DFT results

| compound | symmetry | system | method | result | lab value |
|---|---|---|---|---|---|
| WMo₂AlN₄ | P3m1, #156 | - | DFT (r2SCAN) | formation energy -0.49 eV per atom | - |
| rock salt InN | Fm3̄m, #225 | uniaxial [111] strain of -1% | HISS | calculated band gap 2.06 eV | unstrained InN (P63mc): band gap = 0.7 eV (300 K, direct) |
| MnAu₂Ga | Fm3̄m, #225 | - | DFT (r2SCAN) | net magnetic moment 1.04 μB per atom | - |
| ZrNbMoPd | F4̄3m, #216 | - | DFT-PBEsol | calculated band gap 0.00 eV | - |